DFT results

According to HSE06+D3, Sb₂Se₃ [P3̄m1, No. 164] has a density of 5.763 g/cm³, a mean distance to the nearest neighbour of 2.812 Å, a lattice constant a of 4.000 Å, a lattice constant c of 9.988 Å and a mean distance from the Se site to its first shell of neighbours of 2.872 Å. Measurements on Sb2Se3 (Pnma) find a density of 5.81 g/cm³ (300 K).
According to r2SCAN, the lanthanum indium fluoride LaInF₆ [Fm3̄m, No. 225] (+2% biaxial strain parallel to (001), zero out-of-plane strain) has a mean distance to the nearest neighbour of 2.126 Å, a shortest distance from F to its first shell of neighbours of 2.077 Å and a longest distance from F to its first shell of neighbours of 2.384 Å.